Calculated properties

r2SCAN+rVV10 predicts that Ag2ThF6 (space group P-62m) has a magnetic moment of 0.00 μB per atom. DFT (r2SCAN) gives Ba5O(O2)3(OH)2 (space group P1) a magnetic moment of 0.00 μB per atom. DFT (r2SCAN) predicts that Mg2SnF6 (space group P-31m) has a magnetic moment of 0.00 μB per atom. DFT (r2SCAN) predicts that PmMg12Bi9 (space group Immm) (remark: 4f moments left out) has a magnetic moment of 0.00 μB per atom. DFT (PBE) predicts that ZrNi2ZnSb2 (space group I-42d) has a magnetic moment of 0.00 μB per atom. DFT (r2SCAN) predicts that MoLi$_2$O$_4$ (space group I4/mmm) has a magnetic moment of 0.00 μB per atom. r2SCAN+rVV10 gives Ti$_2$ZrS$_6$ (space group P2$_1$/m) a magnetic moment of 0.00 μB per atom. DFT (r2SCAN) predicts that NaAgF4 (space group I4/mcm) has a magnetic moment of 0.00 μB per atom. HSEsol gives ZnSrI$_4$ (space group I4$_1$/a) a magnetic moment of 0.00 μB per atom. DFT (r2SCAN) predicts that Zn$_3$Hf$_5$ (space group P6$_3$/mcm) has a magnetic moment of 0.00 μB per atom. DFT (r2SCAN) gives Pd$_2$Ta (space group Immm) a magnetic moment of 0.00 μB per atom. DFT (r2SCAN) predicts that V$_3$TaC$_4$ (space group I4/mmm) has a magnetic moment of 0.00 μB per atom. DFT (r2SCAN) gives Pt$_2$MnNaO$_6$ (space group Cmmm) (remark: the magnetic order is undecided) a magnetic moment of 0.40 μB per atom. DFT (PBE) gives Rh$_5$CeAs$_3$ (space group Cmcm) a magnetic moment of 0.00 μB per atom. DFT (r2SCAN) gives SrOs2O6 (space group R32) a magnetic moment of 0.00 μB per atom. DFT (PBE) predicts that YBO$_3$ (space group R$\bar{3}$c) has a magnetic moment of 0.00 μB per atom. DFT (r2SCAN) gives ScCuBaTe$_3$ (space group Cmcm) a magnetic moment of 0.00 μB per atom. DFT (r2SCAN) predicts that K2ZnTe2 (space group Imm2) has a magnetic moment of 0.00 μB per atom. DFT (PBEsol) gives half-Heusler BiNiSm (remark: 4f moments left out) a magnetic moment of 0.00 μB per atom. DFT (r2SCAN) gives Mo$_2$BH (space group I4/mcm) a magnetic moment of 0.00 μB per atom. r2SCAN+rVV10 gives Fe$_4$O$_6$·3H$_2$O (space group P1) a magnetic moment of 0.00 μB per atom. DFT (r2SCAN) gives LiLuO2 (space group C2/m) a magnetic moment of 0.00 μB per atom. DFT (r2SCAN) gives HfCaN$_2$ (space group P4/nmm) a magnetic moment of 0.00 μB per atom. hybrid DFT (HSE06) predicts that HfNaPS (space group R3m) has a magnetic moment of 0.00 μB per atom.